Simulation summary

| formula | case | functional | remark | solute energy at the most stable free-surface site on either side of the fracture, relative to substitutional solution in bulk Ir (negative = segregates) [eV] |
|---|---|---|---|---|
| Ti located at the Σ5 (001) twist grain boundary of fcc Ir | solute coverage of one atom per 0.74 nm² | r2SCAN | not checked against measurements | -0.33 |